Computed values

Calculations on monoclinic HfVS₄ (space group P2/m) with LDA (remark: doubtful: it includes the strain energy of another functional's geometry) yield an energy of formation of -1.28 eV/atom.
Calculations on monoclinic ordered Ta₀.₅Nb₀.₅P (space group Pc) with PET-MAD-S 1.6 (machine-learned potential) yield an energy of formation of -1.06 eV/atom.
With PBEsol, we obtain for rock-salt SnAs (space group Fm-3m) an energy of formation of -0.10 eV/atom.
With PBEsol, we obtain for orthorhombic ordered Na₀.₇₅Li₀.₂₅CuO (space group Imm2) an energy of formation of -1.00 eV/atom.